Task: estimate the HSE06 result for K2GaInO4 (P2/m) (remark: without LO-TO splitting).
Answer: highest phonon wavenumber at q = 0 (without LO–TO splitting) 551 cm^-1

Q: What does HSE06 give for In2AlP2As (Cm) (at 1.5 GPa) (remark: without LO-TO splitting)?
A: The highest phonon wavenumber at q = 0 (without LO–TO splitting) is 420 cm^-1.